PBEsol predicts that the band of the Si-H stretch of SiH bonded to three Si (9 modes per cell) on Si(111), with one H on each top Si atom (1.2 nm² cell) has a mean internuclear distance r of the bonds taking part in the stretch of 1.509 Å.
rev-vdW-DF2 predicts that the band of the O-H stretch of weakly hydrogen-bonded OH bonded to Si (the lower in wavenumber of 2 such; one mode per cell) at the reacting site after the step O-H* + HfBr4 → O-HfBr3* + HBr on hydroxylated α-cristobalite SiO2(101) (single silanols, 4.9 OH/nm²) (1.6 nm² cell) (remark: the product may have lower forms) has a mean internuclear distance r of the bonds taking part in the stretch of 0.981 Å.